Calculated properties

Crystal & Case & Functional & Remark & O 1s core-level binding energy (CLBE, from the surface's pre-adsorption vacuum level, aligned to one measured peak) [eV] & O 1s relative binding energy (substrate line set to zero) [eV] \\
\hline
monoclinic HfO$_2$($\bar{1}$11) hydroxylated to 2.3 bridged and 2.3 terminal OH groups/nm² & O atom (bonded to C and Si, and to Hf of the surface) of intact adsorbed SiMe3(OMe), coverage 0.76 × 10¹⁴ cm⁻² & PBEsol ΔSCF on r2SCAN+rVV10 geometries & its lab check passed, but had no case like this; at best metastable, as a reacted form is lower & 538.15 & 2.80 \\